Simulation summary

Crystal; Space group; Functional; Result
HgBe3O4; I-42m; r2SCAN+rVV10; ΔE_f -2.08 eV atom⁻¹
CoSc2VN4; P-1; DFT-HSE06; "largest site-resolved magnetic moment 2.52 μB; magnetization 0.00 T; ferromagnetic stabilization energy relative to the lowest competing magnetic order -20 meV per magnetic atom"